Formula & Space group & Case & Method & Remark & Formation energy E_f [eV] \\
\hline
Ge1 Hf2 Sb1 & R3m & neutral interstitial nitrogen atom (N_i), 28-atom cell, from the pure elements & BEEF-vdW & doubtful: it includes the strain energy of another functional's geometry & -0.16 \\
Al1 Y2 Zn1 & Fm-3m & neutral yttrium-site vacancy (VY), 32-atom cell, from the pure elements & r2SCAN+SOC & - & 2.50 \\
ordered Cd0.75Zn0.25Se0.5Te0.5 & Pmm2 & neutral cadmium antisite on the tellurium site (CdTe) (next to 4 Cd), 32-atom cell, from the pure elements & DFT (r2SCAN) & - & 2.67 \\
Y2CrPt3Si4 & P-4m2 & neutral Pt-on-Si antisite (site 1 of 3), 30-atom cell, from the pure elements & DFT-PBEsol & - & 1.22 \\
Ag1 Al3 Ge2 Sc3 & P31m & neutral aluminum antisite on the scandium site (AlSc), 27-atom cell, from the pure elements & SOGGA & - & 2.15 \\
MnSe & R-3m & neutral Se-on-Mn antisite (7-fold site), 24-atom cell, Se-rich & MACE-MPA-0 (machine-learned potential) & not the ground state & 0.83 \\
Co1 Mo6 Ti1 & C2/m & neutral molybdenum-site vacancy (VMo) (next to 3 Co, 10 Mo and 1 Ti), 24-atom cell, from the pure elements & DFT-PBEsol & - & 2.51 \\
Mg5 Ni1 & P-62m & neutral magnesium-site vacancy (VMg) (next to 9 Mg and 3 Ni), 36-atom cell, Ni-rich & SCAN & doubtful: it includes the strain energy of another functional's geometry & 1.17 \\
Cu1 Ga2 Te4 & P-42m & neutral tellurium-site vacancy (VTe), 28-atom cell, from the pure elements & BEEF-vdW & doubtful: it includes the strain energy of another functional's geometry & 1.38 \\
Zr5Sb3P & P63/mcm & neutral P vacancy, 36-atom cell, from the pure elements & r2SCAN+SOC & doubtful: it includes the strain energy of another functional's geometry & 1.61 \\
C4 Hf1 Ta4 V1 & R-3m & neutral vanadium-site vacancy (v_V), 40-atom cell, from the pure elements & PET-OMat-S (machine-learned potential) & - & 4.68 \\
Ag1 As1 Rb2 S4 & P-1 & neutral silver-site vacancy (VAg), 32-atom cell, from the pure elements & DFT (LDA) & doubtful: it includes the strain energy of another functional's geometry & 1.17 \\
Zr2MoB6 & P6/mmm & neutral B vacancy, 27-atom cell, from the pure elements & DFT (r2SCAN) & - & 1.75 \\
Al3 Co1 Ni2 Ru2 & R3m & neutral nickel antisite on the cobalt site (NiCo), 32-atom cell, from the pure elements & r2SCAN+rVV10 & doubtful: it includes the strain energy of another functional's geometry & -0.05 \\
CaLa3Se4 & Pm-3m & neutral Xe interstitial, 32-atom cell, from the pure elements & DFT-PBEsol & - & 6.18 \\
Cl6 Cs1 In1 K2 & R3 & neutral potassium antisite on the cesium site (KCs), 40-atom cell, from the pure elements & DFT-PBEsol & - & 0.15 \\
Cu3 Ir1 Mg4 & P4/mmm & neutral magnesium antisite on the copper site (MgCu) (site 3 of 3), 32-atom cell, from the pure elements & r2SCAN-L & doubtful: it includes the strain energy of another functional's geometry & 0.68 \\
Al1 Co1 Ru1 & F-43m & neutral cobalt-site vacancy (VCo), 24-atom cell, from the pure elements & DFT-PBEsol & - & 1.72 \\
CdGa5Al5O16 & Cm & neutral O vacancy (site 12 of 12), 27-atom cell, from the pure elements & DFT-PBEsol & - & 4.73 \\
Ir1 Ni4 Pd3 Si8 & Cm & neutral palladium self-interstitial (Pd_i), 32-atom cell, from the pure elements & DFT (LDA) & doubtful: it includes the strain energy of another functional's geometry & -0.32 \\
YGaAl2 & P4/mmm & neutral Y interstitial, 32-atom cell, from the pure elements & DFT (r2SCAN) & - & 0.66 \\
In2 Mg1 Zr9 & P4/mmm & neutral interstitial nitrogen atom (N_i), 24-atom cell, from the pure elements & SOGGA11 & doubtful: it includes the strain energy of another functional's geometry & -3.29 \\
Al1 Fe3 N4 & R3m & neutral aluminum-site vacancy (VAl), 32-atom cell, from the pure elements & SevenNet-0 (machine-learned potential) & - & 3.85 \\
Al8 Co1 Ti3 & P2/m & neutral aluminum-site vacancy (VAl) (site 4 of 5), 24-atom cell, from the pure elements & hybrid DFT (HSE06) & doubtful: it includes the strain energy of another functional's geometry & 2.85 \\
Ag2 K2 S4 Zr1 & C2 & neutral zirconium-site vacancy (VZr), 36-atom cell, from the pure elements & DFT-PBEsol & - & 8.17 \\
V1 Zn7 & Fm-3m & neutral zinc-site vacancy (v_Zn) (next to 12 Zn), 32-atom cell, V-rich & DFT-PBEsol & doubtful & 0.08 \\
ordered TiTa0.5Nb0.5C & P3m1 & neutral niobium self-interstitial (Nb_i), 48-atom cell, from the pure elements & r2SCAN+SOC & doubtful: it includes the strain energy of another functional's geometry & 3.59 \\
N6 Y1 Zr5 & C2/m & neutral zirconium-site vacancy (VZr) (site 2 of 3), 36-atom cell, from the pure elements & WC & doubtful: it includes the strain energy of another functional's geometry & 3.70 \\
CrMnSb2O8 & Cmmm & neutral Mn-on-Sb antisite, 24-atom cell, from the pure elements & hybrid DFT (HSE06) & not the ground state; doubtful: it includes the strain energy of another functional's geometry & 1.10 \\
Bi1 Cu1 Ge1 Y2 & P63/mmc & neutral yttrium-site vacancy (VY), 30-atom cell, from the pure elements & DFT (r2SCAN) & - & 4.28 \\
C1 Mo1 N1 Ti1 & P3 & neutral nitrogen-site vacancy (VN), 36-atom cell, from the pure elements & DFT-PBEsol & - & 2.06 \\
Ag3 Al4 Ba2 Zn1 & P-4m2 & neutral zinc-site vacancy (VZn), 40-atom cell, from the pure elements & DFT-PBEsol & - & 1.06 \\